First-principles data

With r2SCAN meta-GGA, we obtain for cubic La4Ir6O19 in #197 a mean atomic volume of 12.8 Å^3/atom.

Calculations on GaAlN2 in Pna21 with r²SCANh yield a calculated VBM–CBM gap of 4.38 eV.

With r2SCAN meta-GGA, we obtain for orthorhombic Sc7As2Te2 in #44 a net magnetic moment μ of 0.00 μB/atom.

With HSE06 with spin-orbit coupling where it matters, at 300 K, we obtain for orthorhombic neodymium sesquisulfide in #62 (remark: without spin-orbit coupling) a valence-band DOS effective mass md* from HSE06 of 1.98 mₑ.

With HSE06 hybrid DFT, we obtain for orthorhombic BaSrZnS3 in #62 a calculated VBM–CBM gap of 3.06 eV.

Calculations on AgHgO2 in C2/m with r2SCAN meta-GGA yield a site magnetic moment (max.) of 0.29 μB, a magnetisation μ0M of 0.00 T, an absolute DOS spin polarization at EF of 0.00 % and a ferromagnetic stabilization energy relative to the lowest competing magnetic order of -9 meV per magnetic atom.

Calculations on monoclinic Ag2ZnSiO4 in #7 with HISS yield a calculated bandgap energy Eg from HISS of 3.11 eV and a calculated HISS minimum direct gap minus fundamental gap of 0.09 eV.

With r2SCAN meta-GGA, we obtain for Ca16Al23SbO52 in I-4 a mean atomic volume of 14.9 Å^3/atom.

Calculations on hexagonal InGaO3 with HSE06 hybrid DFT yield an n-type Fermi surface complexity factor Nv*K* from HSE06 of 1, an effective mass m* of electrons along the axis of smallest mass from the HSE06 hybrid functional of 0.25 mₑ, a largest principal electron effective mass (HSE06) of 0.25 mₑ, a minimum vertical separation between the two lowest conduction bands near the CBM (HSE06) of 1.88 eV, an assured Fermi surface complexity factor for electrons from HSE06 of 1 and an assured HSE06 electron DOS effective mass of 0.24 mₑ.

Calculations on the (013) surface of NbRhP in Pnma with r2SCAN meta-GGA yield an E_surf of 2.02 J m⁻².

With the study of a defect in DD-RSH-CAM (with r²SCAN's lattice and size correction), we obtain for an interstitial S atom in chalcopyrite silver aluminium selenide a DD-RSH-CAM donor transition level below the conduction band minimum of 2.32 eV, a defect acceptor level above the VBM (DD-RSH-CAM) of 2.45 eV and a distance of the deepest charge transition level from the closer band edge, calculated with DD-RSH-CAM of 0.64 eV.

Calculations on trigonal La2YO3 in #164 with r²SCAN+rVV10 yield an orientationally averaged coefficient of linear thermal expansion αL at 300 K from fully quasiharmonic r²SCAN calculations of 10.3 ppm/°C and an absolute ratio of negative- to positive-Grüneisen mode contributions to thermal expansion at 300 K, calculated with r²SCAN of 0.00 %.

Calculations on rhombohedral SrCa15Al24O52 in #160 with r2SCAN meta-GGA yield a mean atomic volume of 14.9 Å^3/atom.

With r2SCAN meta-GGA, we obtain for monoclinic Sr17Cu18AuP18(201) surface in #5 an E_surf of 0.97 J m⁻².

Calculations on La2MgNiO6 in C2/m with r²SCAN+U yield a calculated minimum direct band gap of 1.73 eV.

Calculations on tetragonal Y3Pd2Au3 in #123 with r2SCAN meta-GGA yield a heat of formation of -0.88 eV/atom.

Calculations on CeCu3Al2 in Cmmm with r2SCAN meta-GGA yield a mean atomic volume of 16.3 Å^3/atom.

With r2SCAN meta-GGA, we obtain for cubic Zr3NbN4(310) surface in #221 an E_surf of 1.95 J m⁻².

With HSE06 hybrid DFT, we obtain for monoclinic UC5O6N2H2 in #15 a calculated minimum direct band gap of 3.61 eV.

With r²SCAN, against HSE06's band edges, we obtain for a substitutional Ni impurity at the Pb site in orthorhombic Pb2MgO5 in #63 a donor depth below Ec of 0.52 eV and a deepest defect level measured from the nearest band edge of 0.57 eV.

Calculations on monoclinic Y3Bi8InTa4O28 in #10 with r²SCANh yield a net magnetic moment μ of 0.00 μB/atom.

Calculations on Ba7CaSn12O32 in Cm with r²SCANh yield a calculated VBM–CBM gap of 3.68 eV.

With r²SCANh, we obtain for Ga8Al8SbAs8P7 in P1 a net magnetic moment μ of 0.00 μB/atom.

With DD-r²SCANH with spin-orbit coupling, we obtain for monoclinic YTa3O9 in #11 a calculated VBM–CBM gap of 5.58 eV.

Calculations on rhombohedral BaPb(BO3)2(01-12) surface in #148 with r2SCAN meta-GGA yield an E_surf of 0.65 J m⁻².

With PBE0, we obtain for monoclinic Ca3CdTi8F40 in #8 a net magnetic moment μ of 0.00 μB/atom.

With the study of a defect (r²SCAN, against HSE06's band edges), we obtain for a substitutional Li impurity at the Zn site in orthorhombic HgZn3O4 in #31 a defect formation energy (DFE) with EF at the center of the band gap, under defect-favoring growth conditions of 1.30 eV.

Calculations on orthorhombic BaRh3Ge2 in #74 with r2SCAN meta-GGA yield a surface energy γ of the lowest-energy face in its most stable termination of 1.00 J m⁻².

With r2SCAN meta-GGA, we obtain for inverse spinel copper cobaltite in #74 a G-modulus of 77 GPa and a Young modulus of 205 GPa.

Calculations on the (112) surface of Zn2SeS in P-4m2 with the study of adsorption in HSE06+D4 (starting from r²SCAN's structures) yield a ΔE_ads(CO) at the HSE06-D4 level of -0.43 eV.

With HSE06 hybrid DFT, we obtain for tetragonal Ag2ZnSiSe4 in #82 a calculated VBM–CBM gap of 1.97 eV.

Calculations on monoclinic K2PbBi2 in #12 with HSE06 with spin-orbit coupling yield a calculated VBM–CBM gap of 0.00 eV.